DFT results

At the vdW-DF-cx level, Ga4InCd [No. 119] (remark: doubtful: the cell and its end members may not have kept one structure) shows a mixing energy relative to InGa2 and CdGa2 in the Fd-3m structure of 2.534 meV per atom.